Computed values

rev-vdW-DF2//r2SCAN+rVV10 run on clean (100)-oriented TiN surface, reaction [C4H9S]* + InMe3 → Me* + [C4H9S]InMe2 (InMe3 = trimethylindium) at a full inhibitor layer of butanethiol (bound by BuSH → C4H9S* + ½ H2; 5.6 per nm²), 1.78 nm² cell (remark: not checked against measurements; other bonds change too; the reference layer relaxed to a lower form) finished: reaction energy including product desorption, relative to the separated reactants = 1.12 eV
transition-state theory on optB88-vdW//r2SCAN+rVV10 run on clean (111) surface of copper, reaction C4H3S* + H2 → thiophene + H* at a full inhibitor layer of thiophene (bound by thiophene → C4H3S* + ½ H2; 4.7 per nm²), 1.48 nm² cell, gas at 10 Pa (remark: r2SCAN+rVV10 missed its lab check on layers' densities and losses; the loss may only thin the layer) finished: log10(net TOF / s⁻¹) at 150 °C, without competing reactions = -11.2, log10(net TOF / s⁻¹) at 250 °C, without competing reactions = -8.5, log10(net TOF / s⁻¹) at 350 °C, without competing reactions = -6.7, log10(net TOF / s⁻¹) at 450 °C, without competing reactions = -5.4
transition-state theory on HSE06-D3(BJ)//r2SCAN+rVV10 run on amorphous SiO2 with 4.1 OH per nm², reaction O-H* + Hf(NMe2)4 → O-Hf(NMe2)3* + HNMe2 (Hf(NMe2)4 = tetrakis(dimethylamido)hafnium) at a full inhibitor layer of octylphosphonic acid (bound by OctPO3H2 + OH* → PC8H18O3* + H2O; 4.1 per nm²), less one molecule per cell,, 1.45 nm² cell, gas at 10 Pa (remark: not checked against measurements; an unconfirmed saddle; one patch of a glass that a learned potential made; the reference layer relaxed to a lower form; the separated products may be too high; the slab has a lower form; with estimated vibrations) finished: log10(net TOF / s⁻¹) at 150 °C, without competing reactions = -11.4, log10(net TOF / s⁻¹) at 250 °C, without competing reactions = -9.8, log10(net TOF / s⁻¹) at 350 °C, without competing reactions = -8.7
r2SCAN+rVV10 run on clean (0001) surface of ruthenium, reaction CoCp2 → Co(C5H5)* + C5H5* (CoCp2 = bis(cyclopentadienyl)cobalt) at a full inhibitor layer of butanethiol (bound by BuSH → C4H9S* + ½ H2; 5.7 per nm²), 1.57 nm² cell (remark: not checked against measurements; from a constrained structure, not a true saddle; the inhibitors move aside, over an unknown barrier) finished: transition-state level, with the zero of energy at the separated reactants = 4.19 eV, activation barrier from the adsorbed state = 4.72 eV, ΔE_TS = E_TS(with inhibitor) − E_TS(without inhibitor), best site on each surface = 5.74 eV
r2SCAN+rVV10 run on bare TaN(100) (cubic, distorted), pyridine adsorbed, 1.54 nm² cell (remark: a structure isn't fully relaxed; the ideal slab's distortion is peculiar to this cell) finished: shift in the slab cell's dipole moment caused by adsorption (positive end towards vacuum counted as positive) = -0.03 e Å, work function change ΔΦ on adsorption = 0.00 eV, shift in the adsorption energy due to zero-point vibrations = -0.02 eV, harmonic-limit adsorption entropy at 250 °C, 1 bar = -198 J/(mol K)
transition-state theory on optB88-vdW//r2SCAN+rVV10 run on a-HfO₂ with an OH site density of 6.7 sites/nm², reaction O-H* + HfCpCl3 → O-Hf(C5H5)Cl2* + HCl (HfCpCl3 = trichloro(cyclopentadienyl)hafnium) at a full inhibitor layer of acetylacetone (enol) (bound by Hacac + OH* → C5H7O2* + H2O; 3.3 per nm²), less one molecule per cell,, 1.19 nm² cell, gas at 10 Pa (remark: not checked against measurements; from a constrained structure, not a true saddle; one patch of a glass that a learned potential made; the inhibitors move aside, over an unknown barrier; the true top may be higher; with estimated vibrations) finished: Arrhenius activation energy of the reaction from the adsorbed state at 250 °C = 0.89 eV, log10 of the forward rate constant from the adsorbed state (s⁻¹) at 250 °C = 2.5, log10 of the reaction probability per impingement at T = 250 °C = -9.9
transition-state theory on optB88-vdW//r2SCAN+rVV10 run on clean (110) surface of tungsten, reaction [C6H5O3P]H* + Hf(NMe2)4 → [C6H5O3P]Hf(NMe2)3* + HNMe2 (Hf(NMe2)4 = tetrakis(dimethylamido)hafnium) at a full inhibitor layer of phenylphosphonic acid (bound by PhPO3H2 → PC6H6O3* + ½ H2; 2.0 per nm²), 1.48 nm² cell, gas at 10 Pa (remark: not checked against measurements; an upper limit; with estimated vibrations) finished: log10 of the reaction probability per impingement at T = 250 °C = 0.0
r2SCAN+rVV10 run on a-Al₂O₃ with an OH site density of 7.2 sites/nm², MoOF4 adsorbed on a full inhibitor layer of bis(dimethylamino)dimethylsilane (bound by SiMe2(NMe2)2 + H* → SiC4H12N* + C2H7N; 1.8 per nm²), less one molecule per cell,, 1.11 nm² cell (remark: one patch of a glass that a learned potential made; the slab has a lower form) finished: d_min(F_molecule–H_surface) = 1.89 Å, d_min(Mo_molecule–O_surface) = 2.26 Å, z(Mo, precursor) − z(top heavy atom, undisturbed layer) = 0.0 Å, net Bader charge of the adsorbed molecule = -0.13 e